Crystal; Case; Method; Remark; Result
wurtzite-structure AlN with an overall cation-site Sc fraction of 25% and the dopants placed only in every other basal plane; Al₃₆Sc₁₂N₄₈ supercell, zero stress; r2SCAN+rVV10; -; "low-frequency dielectric constant for E ⊥ c, clamped cell 9.17; static k value along c at fixed strain 10.96"
wurtzite-type GaN with lutetium substituted on 33.3% of the cation sites; (0001)-oriented film at +3% biaxial strain, single Ga₃₂Lu₁₆N₄₈ special quasirandom structure; DFT-LDA; not checked against measurements; "low-frequency dielectric constant for E ⊥ c, clamped cell 11.58; static k value along c at fixed strain 15.80"
wurtzite AlN co-doped with Zn (16.7% of cation sites) and Zr (16.7% of cation sites); (0001)-oriented film at +1% biaxial strain, single Al₃₂Zn₈Zr₈N₄₈ special quasirandom structure; DFT-LDA; not checked against measurements; "low-frequency dielectric constant for E ⊥ c, clamped cell 10.59; static k value along c at fixed strain 15.21"
wurtzite AlN co-doped with Ga (8.33% of cation sites) and Y (8.33% of cation sites); fully relaxed, single Al₄₀Ga₄Y₄N₄₈ SQS; DFT-LDA; -; "low-frequency dielectric constant for E ⊥ c, clamped cell 8.97; static k value along c at fixed strain 10.57"
wurtzite GaN with Y on 16.7% of the cation sites; stress-free, one quasi-random Ga40Y8N48 cell; HSE06 hybrid DFT; not checked against measurements; "low-frequency dielectric constant for E ⊥ c, clamped cell 10.26; static k value along c at fixed strain 12.24"
wurtzite GaN co-doped with Ca (8.33% of cation sites) and Ti (8.33% of cation sites); fully relaxed, single Ga₄₀Ca₄Ti₄N₄₈ SQS; DFT-LDA; not checked against measurements; "low-frequency dielectric constant for E ⊥ c, clamped cell 10.99; static k value along c at fixed strain 13.39"
wurtzite-type ZnS with cadmium substituted on 25% of the cation sites; fully relaxed, single Zn₃₆Cd₁₂S₄₈ SQS; r2SCAN+rVV10; not checked against measurements; "low-frequency dielectric constant for E ⊥ c, clamped cell 8.40; static k value along c at fixed strain 8.91; ion-clamped dielectric constant perpendicular to c 5.43; ε∞,∥ 5.54"
wurtzite-structure AlN with an overall cation-site B fraction of 16.7% and the dopants placed only in every other basal plane; Al₄₀B₈N₄₈ supercell, zero stress; r2SCAN meta-GGA; -; "low-frequency dielectric constant for E ⊥ c, clamped cell 9.02; static k value along c at fixed strain 9.56"